First-principles data

When a 6-atom Rh cluster on TiN(111) terminated by a complete O layer at the positions of the next N layer is calculated with r2SCAN+rVV10 (remark: an idealized termination; this method missed its lab check; reactions weren't searched for, so a lower one may exist), the energy of the surface-bond-breaking configuration relative to the lowest-energy intact configuration is -0.21 eV.
When Pd_4 on Si(111):CH3, one CH3 per outermost Si atom is calculated with r2SCAN+rVV10 (remark: this method missed its lab check; reactions weren't searched for, so a lower one may exist), the energy of the surface-bond-breaking configuration relative to the lowest-energy intact configuration is -6.30 eV.
We ran r2SCAN+rVV10 on nickel cluster containing 6 atoms on alpha-cristobalite SiO2(101), single silanol density 4.9 per nm² (remark: this method missed its lab check; reactions weren't searched for, so a lower one may exist) and found that its energy of the surface-bond-breaking configuration relative to the lowest-energy intact configuration is -1.36 eV.